crystal  space group  functional  net magnetic moment μ [μB per atom]
AgCuFeO4  C2/m, #12  r2SCAN+U  0.00
BaSrMgNbO6  F-43m, #216  r2SCAN  0.10
AgAlF5  Immm  r2SCAN  0.00
CeNpSbN2  I4mm, #107  r2SCAN  0.55